Calculated properties

According to LDA, As₂GeLa₄ (I4̄2d, No. 122) has a mean density of states in a window of roughly ±0.4 eV centred on EF of 0.779 states/eV per atom.